Computed values

Task: estimate the PET-MAD-S 1.6 (machine-learned potential) result for Ca3SiO in Imma (+2% biaxial strain in the (001) plane).
Answer: lowest optical phonon at the zone centre (negative if imaginary) -36.05 cm⁻¹

Q: What does DFT-r2SCAN give for Bi2CeLi3 in #164?
A: The lowest optical phonon at the zone centre (negative if imaginary) is 64.11 cm⁻¹.

Q: What does PET-MAD-S 1.6 (machine-learned potential) give for ZnCu2GeSe2Te2 in #42?
A: The lowest optical phonon at the zone centre (negative if imaginary) is 58.50 cm⁻¹, the mean lattice thermal conductivity at 300 K is 6.609 W/(m K) and the mean lattice thermal conductivity at 300 K with a single isotope of each element is 6.747 W/(m K).

Task: estimate the PET-MAD-S 1.6 (machine-learned potential) result for ordered InP0.75Sb0.25 in #38.
Answer: lowest optical phonon at the zone centre (negative if imaginary) 39.12 cm⁻¹

Task: estimate the DFT-r2SCAN result for CaIr2Al3 in P4/mmm.
Answer: lowest optical phonon at the zone centre (negative if imaginary) 79.68 cm⁻¹

Q: What does PET-MAD-S 1.6 (machine-learned potential) give for 4H-Ge in P63/mmc (+3.6% biaxial strain in the (11-20) plane)?
A: The lowest optical phonon at the zone centre (negative if imaginary) is 50.44 cm⁻¹.

Task: estimate the MACE-MPA-0 (machine-learned potential) result for ZnPtTi in #164.
Answer: lowest optical phonon at the zone centre (negative if imaginary) 60.36 cm⁻¹

Task: estimate the MACE-MPA-0 (machine-learned potential) result for Lu2NO in #166.
Answer: lowest optical phonon at the zone centre (negative if imaginary) 114.0 cm⁻¹

Task: estimate the MEAM (force field) result for A15 PtV3 (uniaxial strain ∥ [110]: +0.75%).
Answer: lowest optical phonon at the zone centre (negative if imaginary) 101.4 cm⁻¹

Q: What does HSEsol give for InCu3 in #221?
A: The lowest optical phonon at the zone centre (negative if imaginary) is 117.7 cm⁻¹.

Task: estimate the MACE-MPA-0 (machine-learned potential) result for Al3Cu2RhZr3 in #189.
Answer: lowest optical phonon at the zone centre (negative if imaginary) 106.3 cm⁻¹

Q: What does PET-OMat-S (machine-learned potential) give for Co4AgNb in #216 (lattice parameters set to NbAgCu4 values)?
A: The lowest optical phonon at the zone centre (negative if imaginary) is 118.7 cm⁻¹.